MoReS4 (P-6m2), external pressure of 2 GPa by PBE+D3(BJ) → change in cell volume -3.439 %
Zn3Ge3P4F4 (Imm2), at 3 GPa by DFT (PBE) → change in cell volume -10.11 %
Hf3Nb3C4 (P3m1), external pressure of 5 GPa by DFT (r2SCAN) → change in cell volume -2.659 %
AgLiSb2F12 (R-3m), external pressure of 10 GPa by DFT (PBEsol) → change in cell volume -16.18 %
NbRu (P4/mmm), external pressure of 3 GPa by DFT (PBEsol) → change in cell volume -1.119 %
Li5F3Cl2 (R-3m), external pressure of 3 GPa by DFT (r2SCAN) → change in cell volume -4.819 %
Pb2TiSiO6 (P4/mmm), external pressure of 2.5 GPa by DFT (PBE) → change in cell volume -1.309 %
Ba2HfZrTe6 (P-3m1), external pressure of 1 GPa by DFT (PBE) → change in cell volume -2.944 %